First-principles data

At the r2SCAN+rVV10 level, the etch step (*N)2(*NH)Si(SH) + HF(g) + H2O(g) → (*N)2(*NH)SiF + H2O(g) + H2S(g) (HF replacing SH, with H2O as the proton's relay) on β-Si3N4(0001) with NH2 and NH coverages of 6.0 and 6.0 nm⁻² (supercell cross-section 1.50 nm²) (remark: this method missed its lab check on barriers; a barrierless path may exist; a higher saddle may lie on the way) shows a transition-state energy (relative to the separated reactants) of 0.51 eV and a reverse barrier (from the adsorbed products) of 2.13 eV.